{"formula": "In4Ga4As3Sb5", "sg": "No. 1", "case": "V(Ga)× (site 2 of 4), 32-atom supercell, elemental reference states", "xc": "GGA-PBEsol", "remark": "doubtful", "formation energy E_f [eV]": 2.16}
{"formula": "Ti2NbMn3", "sg": "P4/mmm", "case": "neutral Nb vacancy, 24-atom cell, from the pure elements", "xc": "GGA-PBEsol", "formation energy E_f [eV]": 4.38}
{"formula": "Co2HfCSi", "sg": "No. 63", "case": "V(C)×, 30-atom supercell, elemental reference states", "xc": "HSE", "remark": "doubtful: it includes the strain energy of another functional's geometry", "formation energy E_f [eV]": 0.38}
{"formula": "RuWO5", "sg": "No. 51", "case": "V(O)× (next to 2 Ru and 1 W), 28-atom supercell, elemental reference states", "xc": "MS0", "remark": "doubtful: it includes the strain energy of another functional's geometry", "formation energy E_f [eV]": 3.42}
{"formula": "SrLa2AlO", "sg": "No. 123", "case": "V(O)×, 30-atom supercell, elemental reference states", "xc": "HSE", "remark": "doubtful: it includes the strain energy of another functional's geometry", "formation energy E_f [eV]": 6.97}
{"formula": "GdFe2", "sg": "Fd-3m", "case": "neutral Gd vacancy, 24-atom cell, Fe-rich", "xc": "GGA-PBEsol", "formation energy E_f [eV]": 2.13}
{"formula": "AuCuNi3Sn2", "sg": "No. 1", "case": "V(Cu)×, 35-atom supercell, elemental reference states", "xc": "optB88-vdW", "remark": "doubtful: it includes the strain energy of another functional's geometry", "formation energy E_f [eV]": 0.70}
{"formula": "Hf3ZrS2Se6", "sg": "Cm", "case": "neutral Se vacancy (site 1 of 4), 36-atom cell, from the pure elements", "xc": "r²SCAN+rVV10", "remark": "doubtful: it includes the strain energy of another functional's geometry", "formation energy E_f [eV]": 3.64}
{"formula": "Sr2GeO4", "sg": "No. 139", "case": "V(Sr)×, 35-atom supercell, elemental reference states", "xc": "r²SCAN", "remark": "doubtful: it includes the strain energy of another functional's geometry", "formation energy E_f [eV]": 9.21}
{"formula": "Al3N2P", "sg": "No. 8", "case": "V(N)× (site 1 of 4), 36-atom supercell, elemental reference states", "xc": "r²SCAN+D4", "remark": "doubtful", "formation energy E_f [eV]": 4.64}
{"formula": "SrMgAgZn", "sg": "No. 160", "case": "Mg(Ag)×, 32-atom supercell, elemental reference states", "xc": "SG4", "remark": "doubtful: it includes the strain energy of another functional's geometry", "formation energy E_f [eV]": 0.57}
{"formula": "TaNb3VN5", "sg": "P3m1", "case": "neutral N vacancy (site 4 of 5), 40-atom cell, from the pure elements", "xc": "PET-OMAD-S (machine-learned potential)", "formation energy E_f [eV]": 3.95}
{"formula": "Z phase (NbCrN)", "case": "N(Cr)×, 24-atom supercell, elemental reference states", "xc": "OFR2", "remark": "doubtful: it includes the strain energy of another functional's geometry", "formation energy E_f [eV]": 1.60}
{"formula": "La2Se3", "sg": "P21/m", "case": "neutral Se vacancy (6-fold site), 30-atom cell, Se-rich", "xc": "SevenNet-0 (machine-learned potential)", "remark": "doubtful: a label or description may not fit the structure that was computed", "formation energy E_f [eV]": 2.30}
{"formula": "WPt2Ge3", "sg": "No. 26", "case": "V(Ge)× (next to 2 Ge, 5 Pt and 1 W), 24-atom supercell, elemental reference states", "xc": "SevenNet-0 (machine-learned potential)", "remark": "doubtful: it relaxed to a cell whose proportions differ from the given one's by over 8%", "formation energy E_f [eV]": 1.12}
{"formula": "Ga5AlAs3Sb3", "sg": "No. 156", "case": "As(Ga)× (site 3 of 5), 48-atom supercell, elemental reference states", "xc": "PET-OMAD-S (machine-learned potential)", "formation energy E_f [eV]": 1.45}
{"formula": "InAl3P3As", "sg": "No. 5", "case": "V(Al)× (next to 1 As and 3 P), 48-atom supercell, elemental reference states", "xc": "MACE-MPA-0 (machine-learned potential)", "formation energy E_f [eV]": 2.87}
{"formula": "Rh5Sn", "sg": "No. 65", "case": "V(Sn)×, supercell of 36 atoms, under rhodium-rich conditions", "xc": "MACE-MPA-0 (machine-learned potential)", "formation energy E_f [eV]": 2.08}
{"formula": "ScHf3Zr2", "sg": "P-62m", "case": "neutral Zr-on-Sc antisite, 48-atom cell, from the pure elements", "xc": "SevenNet-0 (machine-learned potential)", "formation energy E_f [eV]": 0.07}
{"formula": "HfZr2TiN4", "sg": "No. 119", "case": "V(N)× (next to 2 Hf, 1 Ti and 3 Zr), 32-atom supercell, elemental reference states", "xc": "DFT-LDA", "remark": "doubtful: it includes the strain energy of another functional's geometry", "formation energy E_f [eV]": 4.51}
{"formula": "NaCd2GaO4", "sg": "I-42m", "case": "neutral Na vacancy, 40-atom cell, from the pure elements", "xc": "SevenNet-l3i5 (machine-learned potential)", "formation energy E_f [eV]": 3.42}
{"formula": "TiMo5PtAl", "sg": "No. 25", "case": "Ti(Al)×, 32-atom supercell, elemental reference states", "xc": "HSE", "remark": "doubtful: it includes the strain energy of another functional's geometry", "formation energy E_f [eV]": 0.46}
{"formula": "double perovskite Ba2CdTeO6", "case": "V(O)×, 30-atom supercell, elemental reference states", "xc": "SevenNet-l3i5 (machine-learned potential)", "formation energy E_f [eV]": 2.95}
{"formula": "Ti3V2CN4", "sg": "No. 107", "case": "v(Ti)× (site 3 of 3), 50-atom supercell, elemental reference states", "xc": "r²SCAN+D3(BJ)-ATM", "formation energy E_f [eV]": 4.07}
{"formula": "CdZn6S7", "sg": "No. 5", "case": "V(Zn)× (site 3 of 3), 28-atom supercell, elemental reference states", "xc": "DFT-LDA", "remark": "doubtful: it includes the strain energy of another functional's geometry", "formation energy E_f [eV]": 4.41}
{"formula": "Ru3NiAl6", "sg": "No. 38", "case": "V(Al)× (site 2 of 6), 30-atom supercell, elemental reference states", "xc": "MACE-MPA-0 (machine-learned potential)", "formation energy E_f [eV]": 2.00}
{"formula": "Y3Rh2AuZn3", "sg": "P31m", "case": "neutral Rh vacancy, 27-atom cell, from the pure elements", "xc": "GGA-PBEsol", "formation energy E_f [eV]": 1.71}
{"formula": "SnGe7", "sg": "No. 6", "case": "V(Sn)× (site 1 of 2), supercell of 32 atoms, under germanium-rich conditions", "xc": "r²SCAN", "formation energy E_f [eV]": 2.71}
{"formula": "Zr6C3O2", "sg": "No. 12", "case": "V(O)×, 33-atom supercell, elemental reference states", "xc": "HSE", "remark": "doubtful: it includes the strain energy of another functional's geometry", "formation energy E_f [eV]": 5.33}
{"formula": "Sn3GeO5", "sg": "No. 4", "case": "V(O)× (site 4 of 5), 36-atom supercell, elemental reference states", "xc": "GGA-PBEsol", "formation energy E_f [eV]": 3.19}
{"formula": "Sc4SeS3", "sg": "No. 221", "case": "V(S)×, 32-atom supercell, elemental reference states", "xc": "GGA-PBEsol", "remark": "doubtful", "formation energy E_f [eV]": 3.79}
{"formula": "Al6BP7", "sg": "R3m", "case": "neutral P vacancy (site 4 of 7), 56-atom cell, from the pure elements", "xc": "DFT-LDA", "remark": "doubtful: it includes the strain energy of another functional's geometry", "formation energy E_f [eV]": 4.05}